Mg5SSe4 in Immm | HSE | theoretical direct band gap 2.701 eV